DFT results

Mg₃Sn₃S₄Se₂ (P2/m) (1 + 1 superlattice) was studied in MACE-MPA-0 (machine-learned potential), where its enthalpy of formation equals -0.8 eV/atom.

Mg3AsP (P3m1) (1 + 1 superlattice) was studied in WC, where its mh* (harmonic average over directions) equals 0.234 mₑ.

A sheet of InSe (two layers, parallel, Se over a hollow) was studied in PBE+D3(BJ), where its interlayer binding energy Eb of the two sheets equals 0.295 J m-2.

Within revPBE, TaNbC (P3m1) is found to have an average volume per atom of 14 Å^3/atom.

Within DFT-LDA, Pb₃CdSe₄ (C2/m) is found to have an enthalpy of formation of -0.5 eV/atom.

Zr2Sn2S4SeTe3 (Cm) (1 + 1 superlattice) was studied in SevenNet-0 (machine-learned potential), where its Debye temperature derived from elastic moduli equals 149.4 K.

Cd₂MnNiS₄ (P3m1) (1 + 1 superlattice) was studied in SevenNet-0 (machine-learned potential), where its average volume per atom equals 22 Å^3/atom.

Within LDA (VWN), PdTeSe (P3m1) is found to have a DOS within ~0.4 eV of EF of 0.427 states/eV per atom.